First-principles data

1. pair of neutral Ca and Rb atoms in vacuum, lowest electronic state found, head-on collision, vs. center-of-mass energy: scalar-relativistic r²SCAN (remark: not checked against measurements) r$_{min}$ at 1000 eV 0.550 Å, r$_{min}$ at 3000 eV 0.3789 Å
2. pair of neutral P and Ni atoms in vacuum, lowest electronic state found, head-on collision, vs. center-of-mass energy: scalar-relativistic CCSD(T) (remark: not checked against measurements) r$_{min}$ at 10 eV 1.318 Å, r$_{min}$ at 30 eV 1.110 Å, r$_{min}$ at 100 eV 0.876 Å, r$_{min}$ at 300 eV 0.682 Å, r$_{min}$ at 1000 eV 0.4659 Å, r$_{min}$ at 3000 eV 0.3117 Å